Calculated properties

With PBEsol ΔSCF on r2SCAN+rVV10 geometries, we obtain for a Si atom (bonded to H and 3 C) of intact adsorbed SiHMe3 on bare cubic TaN(100), distorted (coverage 0.65 per nm²) (remark: its lab check passed, but had no case like this; the thin slab distorts; the surface is metastable, as it has a lower form; the slab is probably too thin, so it may be 0.4 eV off; at best metastable, as a reacted form is lower; the hole is probably overscreened in this small cell) a Si 2p3/2 BE (vs. E_F, one-point calibration to experiment) of 101.62 eV.
Calculations on a Ti atom (bonded to 4 Cl, and to O of the surface) of intact adsorbed TiCl4 on hydroxylated anatase TiO2(001) at a terminal OH coverage of 4.7 nm⁻² (surface coverage 0.78 nm⁻²) with r2SCAN on r2SCAN+rVV10 geometries (remark: the real surface's full reconstruction is left out; a bond of the surface opens) yield a Bader atomic charge q(Ti) in the electronic ground state of 2.09 e.
Calculations on one impact of a neutral 25 eV Ar atom on (100) face of MgO with no adsorbed species (0° (normal) incidence, 0.62 Å from O and 1.48 Å from Mg, both at zero depth, 0 K, depth below the topmost host atom, negative for positions above it) with r2SCAN molecular dynamics (remark: the total energy wasn't well conserved; one trajectory, not a mean) yield a kinetic energy of the substrate at t = 84.4 fs of 5.77 eV, a kinetic energy of the substrate at t = 122.9 fs of 9.83 eV, a kinetic energy of the substrate at t = 136.2 fs of 9.90 eV, a kinetic energy of the substrate at t = 148.5 fs of 8.91 eV, a kinetic energy of the substrate at t = 172.2 fs of 7.64 eV and a kinetic energy of the substrate at t = 214.6 fs of 6.86 eV.
Calculations on the (Sc_Ga–Fe_Ga) defect complex in GaN (charge +1, spin 2, about C1 symmetry, nucleus: Fe with 4 N at 1.87 to 1.94 Å, part of the defect and with the most spin) with DD-PBE0 on HSE06 geometries yield a Voronoi spin population of the atom of 3.607 electrons.
With r2SCAN-D4/SMD//B3LYP-D4 with no outer waters, we obtain for the aqueous-phase complexation reaction Hf(OH)4(H2O)2 + C6H15NO3 ⇌ Hf(C6H12NO3)(OH)(H2O)2 + 3 H2O (ligand, in any protonation state: triethanolamine) (remark: not checked against measurements, and ωB97M-V/SMD's mean absolute error on binding constants is 9.3 log units) a logarithm of the equilibrium constant (log_10 K) at 25 °C of 8.3.
With RPBE//rev-vdW-DF2, we obtain for Al(CH3CH(CH2)CH3)(EtCp) adsorbed on Al-terminated NiAl(100) (remark: the same calculation in rev-vdW-DF2 missed its lab check; an adsorbate's ring lies on the surface, and has nearly left its metal; some starts fell apart, so it may be short-lived) a reaction energy of formation from solid aluminum, gaseous CH4 and gaseous H2 of 10.44 eV.
Calculations on a Ga atom (bonded to 4 O; 2.84 Å from the defect) at an O vacancy holding one H (charge +1; as H on metal; the missing O was bonded to 2 Ga and 1 Zn; nearest metals Ga at 1.7 Å, Zn at 2.0 Å, Ga at 2.5 Å, Ga at 2.8 Å and Ga at 3.2 Å) in amorphous gallium zinc oxide with an atomic Ga:Zn ratio of 5:1 with r2SCAN (remark: such values missed their lab check; a learned potential made the glass) yield a C_Q(⁷¹Ga) of 24.8 MHz and an asymmetry η_Q of the quadrupole coupling tensor of 0.44.
With ωB97X-D3(BJ), we obtain for gaseous GeF(hmds)⁻ (doublet, anion of: (bis(trimethylsilyl)amido)fluorogermanium) a germanium–fluorine distance of 1.863 Å, a germanium–nitrogen distance of 1.983 Å and a F–Ge–N angle of 94 °.